Calculated properties

harmonic transition-state theory on optB88-vdW//rev-vdW-DF2 gives the elementary step Al(CH3CH(CH3)O)I* → CH3CH(CH3)O* + AlI* on Al3Ti(110) (Al termination) (remark: the same calculation in rev-vdW-DF2 missed its lab check on barriers; the saddle has no imaginary mode on a rigid slab) a log10 kf(200 °C) in s⁻¹ of 4.2, a log10 kf(300 °C) in s⁻¹ of 5.7, a log10 kf(400 °C) in s⁻¹ of 6.7 and a log10(k_rev/s⁻¹) at 300 °C, per site at unit coverages of 10.2.

B2GP-PLYP-D3(BJ)//ωB97X-D3(BJ) gives the gas-phase dissociative ionization e⁻ + MoMe(CO)3 → MoMe(CO)2⁺ + CO + 2 e⁻ (remark: not checked against measurements) an Eth (thermochemical, 0 K) of 9.07 eV.

CCSD(T)//PBE0-D3(BJ) predicts that the gas-phase reaction NiHI → Ni + HI (remark: not checked against measurements; spin-orbit coupling is treated only roughly; a ground state's spin is unsure; a large T1 diagnostic; the program warned about an electronic state) has an enthalpy change of the reaction at 298 K of 187.5 kJ/mol.

B3LYP-D4/C-PCM predicts that the first transition state in the aqueous cleavage of the Si-O bond of Si(OSiH3)F2-OSiH3 (a cluster model of SiO2) by H3PO4 (3 further explicit waters, etchant at 1 mol/L, associative path; at this point: Si-O forms) has a d(Si–O) for the bond to the leaving group of 1.614 Å, an unsigned wavenumber of the imaginary mode of 113 cm^-1, a length of the forming Si–O bond of 2.246 Å and a forming bond–leaving group bond angle of 83 deg.

PBE0-D3(BJ)//ωB97X-D3(BJ) predicts that the gas-phase dissociative ionization e⁻ + Zn(OEt)2 → Zn(OEt)⁺ + OEt + 2 e⁻ (remark: not checked against measurements; a structure keeps a stray imaginary mode) has an Eth (thermochemical, 0 K) of 11.49 eV.

r2SCAN+rVV10 gives a free-standing (001) film of 6 cation layers cut from antipolar orthorhombic (Pbca) ZrO2 (indexed on a 10.1 × 5.3 × 5.1 Å cell, in-plane lattice relaxed, with areas as cut, bare) (remark: not checked against measurements) a lower principal in-plane strain from the bulk's lattice (positive if tensile) of -0.49 %, a higher principal in-plane strain from the bulk's lattice (positive if tensile) of -0.18 % and an energy gained by relaxing the in-plane lattice of 0.9 meV per cation.

rev-vdW-DF2 gives the reaction RuO(cymene)* → Ru(cymene)* + O* on Ru(0001) (cymene: p-cymene) (remark: this method puts whole depositions too far uphill) an energy change of the surface reaction, each species adsorbed on its own of -0.55 eV.

HSE06 on r2SCAN+rVV10 geometries predicts that polar orthorhombic (Pca21) HfO2 with Y on 6.25% of the cation sites and Nb on 6.25% of the cation sites ((001) film, +2% epitaxial strain, one Hf28Y2Nb2O64 SQS supercell) (remark: not checked against measurements) has a computed band gap (counting any defect levels) of 4.67 eV.

r2SCAN meta-GGA predicts that β-Ga2O3 (space group C2/m) doped with 3.2×10²¹ cm⁻³ S (5.56% substitution on the O sublattice) (periodic array of neutral dopants, site beside 3 Ga (1 of them tetrahedral), at the undoped r2SCAN lattice, no spin-orbit coupling) (remark: not checked against measurements; the valence band edge is ill-defined) has a computed mean energy of the second-lowest impurity band in the gap (above the valence band edge) of 0.59 eV, a computed bottom of the second-lowest impurity band in the gap (above the valence band edge) of 0.46 eV, a computed top of the second-lowest impurity band in the gap (above the valence band edge) of 0.73 eV, a filling of the second-lowest impurity band in the gap of 100 %, a share on S of the second-lowest impurity band in the gap of 36 % and a share on S's neighbors of the second-lowest impurity band in the gap of 7 %.

HSE06 on r2SCAN geometries predicts that an O atom (bonded to 3 Zn; to 1 Ga and 3 Zn without the defect; 2.31 Å from the defect) at an O vacancy holding one H (charge +1; as H on metal; the missing O was bonded to 2 Ga and 2 Zn; nearest metals Ga at 1.8 Å, Zn at 2.1 Å, Ga at 2.4 Å, Zn at 2.6 Å and Ga at 3.4 Å) in amorphous Ga-Zn-O with Ga:Zn = 2:1 (remark: such values missed their lab check; a learned potential made the glass) has a ¹⁷O NMR quadrupolar coupling parameter C_Q of 5.24 MHz.

RPBE//rev-vdW-DF2 gives an adlayer of N(CH3)2 on Al/Rh-terminated RhAl(110) (1.01 nm² cell) (remark: not checked against measurements; at best metastable in rev-vdW-DF2; a forced packing, past saturation; may be far too high, as forms that rebuild the surface were set aside) an integral formation energy per adsorbate at 7.9 nm⁻² coverage, vs. CH4(g), NH3(g) and H2(g) of 4.84 eV.

transition-state theory on HSE06-D3(BJ)//r2SCAN+rVV10 predicts that the ligand transfer O* + SOCl2 → O-SOCl* + Cl*, which hands Cl to a top In atom (originally bonded to 5 O) on pristine bixbyite In2O3(111) surface (1.78 nm² surface cell) (remark: not checked against measurements; the barrier may be largely the molecule's release from another site; the ligand ends on another atom) has a log10 of the reaction rate per free site (s⁻¹) from the gas at 1 Torr and 250 °C of 3.8, a log10 of the reaction rate per free site (s⁻¹) from the gas at 1 Torr and 350 °C of 3.3, a lg(k/s⁻¹) at 150 °C, reactant already adsorbed of 4.3, a lg(k/s⁻¹) at 250 °C, reactant already adsorbed of 5.9 and a lg(k/s⁻¹) at 350 °C, reactant already adsorbed of 7.1.

r2SCAN+rVV10//rev-vdW-DF2 gives MoOCl4* → MoCl4* + O* on Mo(110) precovered with 10.7 Si/nm² (surface cell area 1.12 nm²) (remark: the same calculation in rev-vdW-DF2 missed its lab check on clean surfaces' barriers) a saddle-point energy with respect to the gaseous reactant of -2.90 eV and a transition-state destabilisation relative to the clean surface, both energies referenced to the gas (positive = less stable) of 3.71 eV.

transition-state theory on rev-vdW-DF2//r2SCAN+rVV10 gives HfCl4 adsorbed on a full inhibitor layer of butyltrihydroxysilane (bound by Si(nBu)(OH)3 + NH2* → SiC4H11O3* + NH3; 3.4 per nm²), less one molecule per cell, on a-Si3N4 surface bearing 4.3 NH2 groups and 4.3 NH groups per nm² (1.16 nm² supercell) (remark: not checked against measurements; one patch of a glass that a learned potential made; the reference layer relaxed to a lower form; the slab has a lower form; with estimated vibrations) an Arrhenius activation energy for molecular desorption (250 °C) of 1.48 eV, a log10(k_des/s⁻¹) for molecular desorption at 150 °C of 1.2, a log10(k_des/s⁻¹) for molecular desorption at 250 °C of 4.6 and a log10(k_des/s⁻¹) for molecular desorption at 350 °C of 6.9.

r2SCAN meta-GGA gives the Σ11 (332)[1-10] symmetric tilt grain boundary in CsCl-type IrAl (remark: not checked against measurements) a work of separation of 3.49 J m⁻².

scalar-relativistic r2SCAN predicts that a single gas-phase pair of neutral C and Hf atoms (most stable electronic state found) has an energy of the highest occupied orbital at an internuclear distance of 0.2 Å of -4.30 eV, an energy of the highest occupied orbital at an internuclear distance of 0.25 Å of -5.68 eV, an energy of the highest occupied orbital at an internuclear distance of 0.3 Å of -5.97 eV, an energy of the highest occupied orbital at an internuclear distance of 0.35 Å of -5.17 eV, an energy of the highest occupied orbital at an internuclear distance of 0.4 Å of -4.12 eV and an energy of the highest occupied orbital at an internuclear distance of 0.45 Å of -3.36 eV.

rev-vdW-DF2 gives the amidinate species AlH(Me-amd) adsorbed on a (111)-oriented copper surface (Me-amd: N,N'-dimethylacetamidinate) a r(Al–H) within the adsorbate of 1.76 Å.

DLPNO-CCSD(T)/CBS//B3LYP-D4 plus ωB97M-V/SMD solvation gives aqueous-phase Si–C scission by OH⁻ in the Si(OH)3-CH2SiH3 cluster model of SiC or SiCO (no further explicit waters, etchant at 1 mol/L, associative path) (remark: this method missed its lab check; the change with temperature is unreliable; with so few waters the separated reactants lie too high, so the etchant seems too reactive) a lg(k/s⁻¹) per bond from Eyring theory at 80 °C and c(etchant) = 1 mol/L of 0.1.

r2SCAN meta-GGA gives V_O + 2 H near the a-Al2O3/a-SiO2 interface (0.6 Å from interface 1 on the amorphous Al2O3 side) (remark: one site in one model; not checked against measurements) an energy change on passivation, atoms exchanged with H2 molecules, Fermi level at midgap of amorphous Al2O3 (negative if exothermic) of -0.46 eV.

rev-vdW-DF2//r2SCAN+rVV10 gives the reaction O-H* + Hf(NEtMe)4 → O-Hf(NEtMe)3* + HNEtMe (Hf(NEtMe)4 = tetrakis(ethylmethylamido)hafnium) at a full inhibitor layer of acetylacetone (enol) (bound by Hacac + OH* → C5H7O2* + H2O; 3.3 per nm²) on amorphous HfO2 surface bearing 6.7 OH groups per nm² (1.19 nm² supercell) (remark: not checked against measurements; a surface atom is drawn up, over an unknown barrier; an unconfirmed saddle; crowded by its periodic images; one patch of a glass that a learned potential made) an Ea from the adsorbed state of 2.08 eV.

r2SCAN+rVV10 gives pseudomorphic vanadium on aluminum (110) (remark: this method missed its lab check on wetting) a layer 1 addition energy per atom, relative to the equilibrium bulk metal (negative: wets) of 0.69 eV, a film growth energy per atom for monolayer 2, referenced to the relaxed bulk metal of 0.25 eV, a film growth energy per atom for monolayer 3, referenced to the relaxed bulk metal of -0.09 eV, a change in surface energy on adding the first monolayer, relative to the bulk metal of 0.98 J m⁻², a binding energy per atom of the first monolayer relative to free atoms (positive = bound) of 4.22 eV and a burial energy per atom of the first monolayer, below the substrate's top layer of -0.98 eV.

PW6B95-D3(BJ)//ωB97X-D3(BJ) predicts that the gas-phase oxidative addition Pt(acac)2 + HCl → PtH(acac)2Cl (acac: acetylacetonate) (remark: the same calculation in ωB97M-V missed its lab check on transition metals' reaction enthalpies; a species has a lower, rearranged form) has a ΔH of reaction at 298 K of 26.5 kJ/mol.

RPBE at r2SCAN's lattice predicts that B on C's site next to interstitial O in 4H-SiC in P63mc (4H polytype, charge +1, Cs symmetry, local vibrational mode: the 3rd highest of 4, mainly a stretch of Si-O, in a phonon gap) (remark: its lab check passed, but had no case like this) has an ω_harm of 671 cm^-1.

DD-RSH-CAM gives Ni replacing Li (Ni_Li) in ferroelectric LN (remark: less sure for a partly filled d or f shell; a charge may not be stable; this method missed its lab check) a (0/+) thermodynamic transition level above the valence band edge of 5.26 eV, a donor ionization energy (0/+) of 1.03 eV, an acceptor ionization energy (−/0) of 5.45 eV and a (−/0) thermodynamic transition level below the conduction band edge of 0.84 eV.

r2SCAN-D4/SMD//B3LYP-D4 predicts that HF attack on a Ge(OH)2F-OGe(OH)3 cluster representing GeO2 with Ge–O bond rupture in aqueous medium (3 additional explicit water molecules, 1 M etchant, associative mechanism) (remark: this method missed its lab check) has a Gibbs free energy of the reactant complex relative to the separated reactants at 25 °C of 2.7 kJ/mol, a free energy of TS1 (Ge–F formation with H transfer) relative to the isolated reactants at 25 °C of 8.4 kJ/mol, a free energy of intermediate 1 (adduct) at 25 °C with respect to the separated reactants of -12.8 kJ/mol, a second-intermediate free energy referenced to the free reactants (adduct, 25 °C) of -9.8 kJ/mol, a free energy of the Ge–O bond-forming transition state TS3 relative to the isolated reactants at 25 °C of 7.3 kJ/mol and an Int3 adduct free energy vs. free reactants (25 °C) of -11.5 kJ/mol.

RPBE on rescaled rev-vdW-DF2 geometries gives N-substituted NiSi2(111) (Si-terminated, one Si → N, site depth 3.0 Å) (N does not stay on-site when relaxed) (remark: the same calculation in rev-vdW-DF2 missed its lab check on pure metals) a substitution energy of N for Si (N referenced to gas-phase NH3 minus 3/2 H2, Si to solid Si) of 3.22 eV and an E_segr from a like site at 4.6 Å depth to this site (negative if exothermic) of -0.07 eV.

ωB97M-V//ωB97X-D3(BJ) predicts that the gas-phase DEA channel Ru(CO)(NH3) + e⁻ → Ru(CO)⁻ + NH3 (remark: not checked against measurements) has an Eth (thermochemical, 0 K) of 0.25 eV.

RPBE//rev-vdW-DF2 gives adsorbed layer of O atoms on W(110) (surface cell area 1.14 nm²) an average formation energy per adsorbate with respect to O2 gas, 0.9 adsorbates/nm² of -3.80 eV, an average formation energy per adsorbate with respect to O2 gas, 2.6 adsorbates/nm² of -3.84 eV, an average formation energy per adsorbate with respect to O2 gas, 5.3 adsorbates/nm² of -3.83 eV, an average formation energy per adsorbate with respect to O2 gas, 7.9 adsorbates/nm² of -3.77 eV, an average formation energy per adsorbate with respect to O2 gas, 10.5 adsorbates/nm² of -3.71 eV and an average formation energy per adsorbate with respect to O2 gas, 14.1 adsorbates/nm² of -3.56 eV.

r2SCAN+rVV10 predicts that HfCp(NMe2)3 adsorbed on bare β-Ga2O3(010) (intact molecule, surface coverage 0.73 nm^-2) (remark: partly dissociated, with a bond stretched by over 18%; the surface is metastable, as it has a lower form; a bond of the surface opens) has an adsorption-induced deformation energy of the surface of 2.70 eV, an adsorbate distortion energy of 4.88 eV, an interaction energy between the deformed adsorbate and the deformed surface of -11.72 eV and a nonlocal correlation contribution to the adsorption energy (dispersion) of -1.13 eV.

HSE06 on r2SCAN geometries predicts that the recoil ejection of Si(OH) from the surface of α-cristobalite SiO2(101) with 4.9 single silanols per nm² (T = 0 K, supercell area 1.63 nm², outward normal recoil of the whole Si(OH) species, with its Si atom 1.59 Å deeper than the topmost atom and 3 Si–O bonds to the surface) (remark: not checked against measurements) has an energy to remove a neutral Si(OH) fragment to infinity without any relaxation of 16.00 eV.

HSE06 (relaxed in HSE06) gives N on O's site in amorphous InGaZnO4 of low density (5.24 g/cm³) (at an O site originally bonded to Zn at 1.86 Å, Zn at 1.89 Å, In at 2.05 Å) (remark: a learned potential made the glass; not checked against measurements, and a related check on crystals missed; one site in one model) an O vacancy filling energy relative to ½N2 (q = 0 empty, q = -1 filled, EF at the CBM, negative if exothermic) of 0.46 eV and an O vacancy filling energy relative to ½N2 (q = +2 empty, q = -1 filled, EF at the CBM, negative if exothermic) of -0.15 eV.

r2SCAN meta-GGA gives a stack of Al2O3 on As-terminated In0.5Ga0.5As(001) (interface 1, the upper As-terminated (001) face of In0.5Ga0.5As against Al2O3) (remark: one small model of the interface; the alloy is an ordered stand-in; the same calculation in HSE06 missed its lab check) a ΔEV = EV(In0.5Ga0.5As) − EV(a-Al2O3) of 3.41 eV and a conduction band offset, EC(a-Al2O3) − EC(In0.5Ga0.5As) of 0.77 eV.